Task: estimate the DFT-r2SCAN result for ScMoSi (space group Pnma).
Answer: ħω_p 2.91 eV, v_F,rms 3.33 ×10⁵ m/s, product of electrical resistivity ρ and carrier mean free path λ 20.5 ×10⁻¹⁶ Ω m², minimum plasma energy ħω_p 2.32 eV, Drude plasma energy (maximum over directions) 3.42 eV and figure of merit ρλ along the optimal transport axis 14.2 ×10⁻¹⁶ Ω m²

Task: estimate the DFT-r2SCAN result for WMnRh2 (space group I4/mmm).
Answer: ħω_p 3.08 eV, v_F,rms 3.23 ×10⁵ m/s, product of electrical resistivity ρ and carrier mean free path λ 19.4 ×10⁻¹⁶ Ω m², minimum plasma energy ħω_p 2.53 eV, Drude plasma energy (maximum over directions) 3.33 eV and figure of merit ρλ along the optimal transport axis 16.8 ×10⁻¹⁶ Ω m²

Task: estimate the DFT-r2SCAN result for Y3Mg3AgGa2 (space group P-62m).
Answer: ħω_p 3.13 eV, v_F,rms 4.58 ×10⁵ m/s, product of electrical resistivity ρ and carrier mean free path λ 25.3 ×10⁻¹⁶ Ω m², minimum plasma energy ħω_p 1.93 eV, Drude plasma energy (maximum over directions) 4.69 eV and figure of merit ρλ along the optimal transport axis 11.1 ×10⁻¹⁶ Ω m²

Task: estimate the r2SCAN+U result for TaCu6O8 (space group No. 22).
Answer: ħω_p 0.35 eV, v_F,rms 1.26 ×10⁵ m/s, product of electrical resistivity ρ and carrier mean free path λ 526 ×10⁻¹⁶ Ω m², minimum plasma energy ħω_p 0.27 eV, Drude plasma energy (maximum over directions) 0.40 eV and figure of merit ρλ along the optimal transport axis 405 ×10⁻¹⁶ Ω m²

Task: estimate the DFT-r2SCAN result for InRh4Ta3 (space group No. 51).
Answer: ħω_p 2.87 eV, v_F,rms 2.83 ×10⁵ m/s, product of electrical resistivity ρ and carrier mean free path λ 18.3 ×10⁻¹⁶ Ω m², minimum plasma energy ħω_p 2.39 eV, Drude plasma energy (maximum over directions) 3.15 eV and figure of merit ρλ along the optimal transport axis 15.6 ×10⁻¹⁶ Ω m²

Q: What does r2SCAN+rVV10 give for Bi2CuPdBa2 (space group No. 187)?
A: The ħω_p is 2.98 eV, the v_F,rms is 6.39 ×10⁵ m/s, the product of electrical resistivity ρ and carrier mean free path λ is 36.8 ×10⁻¹⁶ Ω m², the minimum plasma energy ħω_p is 0.24 eV, the Drude plasma energy (maximum over directions) is 3.65 eV and the figure of merit ρλ along the optimal transport axis is 24.6 ×10⁻¹⁶ Ω m².

Task: estimate the DFT-r2SCAN result for Sn2InMg3 (space group No. 65).
Answer: ħω_p 8.64 eV, v_F,rms 13.3 ×10⁵ m/s, product of electrical resistivity ρ and carrier mean free path λ 9.15 ×10⁻¹⁶ Ω m², minimum plasma energy ħω_p 7.66 eV, Drude plasma energy (maximum over directions) 9.21 eV and figure of merit ρλ along the optimal transport axis 8.27 ×10⁻¹⁶ Ω m²

Task: estimate the DFT-r2SCAN result for Zn6Ru2Ge (space group No. 12).
Answer: ħω_p 4.33 eV, v_F,rms 5.02 ×10⁵ m/s, product of electrical resistivity ρ and carrier mean free path λ 14.7 ×10⁻¹⁶ Ω m², minimum plasma energy ħω_p 2.71 eV, Drude plasma energy (maximum over directions) 5.90 eV and figure of merit ρλ along the optimal transport axis 8.61 ×10⁻¹⁶ Ω m²

Task: estimate the DFT-r2SCAN result for Ti8NiCu3S16 (space group No. 160).
Answer: ħω_p 1.83 eV, v_F,rms 2.11 ×10⁵ m/s, product of electrical resistivity ρ and carrier mean free path λ 33.0 ×10⁻¹⁶ Ω m², minimum plasma energy ħω_p 1.65 eV, Drude plasma energy (maximum over directions) 1.92 eV and figure of merit ρλ along the optimal transport axis 30.6 ×10⁻¹⁶ Ω m²

Q: What does DFT-r2SCAN give for Ir3Ti2Mg2 (space group No. 166)?
A: The ħω_p is 3.72 eV, the v_F,rms is 3.91 ×10⁵ m/s, the product of electrical resistivity ρ and carrier mean free path λ is 15.3 ×10⁻¹⁶ Ω m², the minimum plasma energy ħω_p is 2.82 eV, the Drude plasma energy (maximum over directions) is 4.10 eV and the figure of merit ρλ along the optimal transport axis is 12.9 ×10⁻¹⁶ Ω m².

Task: estimate the DFT-r2SCAN result for La6Ir3Se (space group P21/m).
Answer: ħω_p 1.72 eV, v_F,rms 2.37 ×10⁵ m/s, product of electrical resistivity ρ and carrier mean free path λ 42.2 ×10⁻¹⁶ Ω m², minimum plasma energy ħω_p 1.45 eV, Drude plasma energy (maximum over directions) 2.01 eV and figure of merit ρλ along the optimal transport axis 33.2 ×10⁻¹⁶ Ω m²

Q: What does DFT-r2SCAN give for PtBiAs (space group P213)?
A: The ħω_p is 2.10 eV, the v_F,rms is 5.79 ×10⁵ m/s and the product of electrical resistivity ρ and carrier mean free path λ is 69.7 ×10⁻¹⁶ Ω m².

Task: estimate the DFT-r2SCAN result for Y3AuN (space group Cmcm).
Answer: ħω_p 2.23 eV, v_F,rms 2.77 ×10⁵ m/s, product of electrical resistivity ρ and carrier mean free path λ 30.8 ×10⁻¹⁶ Ω m², minimum plasma energy ħω_p 0.94 eV, Drude plasma energy (maximum over directions) 2.83 eV and figure of merit ρλ along the optimal transport axis 19.9 ×10⁻¹⁶ Ω m²

Task: estimate the DFT-r2SCAN result for NiV6Ge (space group No. 200).
Answer: ħω_p 3.30 eV, v_F,rms 2.33 ×10⁵ m/s, product of electrical resistivity ρ and carrier mean free path λ 11.2 ×10⁻¹⁶ Ω m² and current spin polarisation P -13 %

Q: What does DFT-r2SCAN give for La2Pd2Zn15 (space group R-3m)?
A: The ħω_p is 3.71 eV, the v_F,rms is 4.94 ×10⁵ m/s, the product of electrical resistivity ρ and carrier mean free path λ is 18.9 ×10⁻¹⁶ Ω m², the minimum plasma energy ħω_p is 3.33 eV, the Drude plasma energy (maximum over directions) is 4.37 eV and the figure of merit ρλ along the optimal transport axis is 14.3 ×10⁻¹⁶ Ω m².

Q: What does DFT-r2SCAN give for Ni9Cr2Ge (space group No. 123)?
A: The ħω_p is 2.98 eV, the v_F,rms is 1.91 ×10⁵ m/s, the product of electrical resistivity ρ and carrier mean free path λ is 12.3 ×10⁻¹⁶ Ω m², the minimum plasma energy ħω_p is 2.46 eV, the Drude plasma energy (maximum over directions) is 3.21 eV and the figure of merit ρλ along the optimal transport axis is 10.7 ×10⁻¹⁶ Ω m².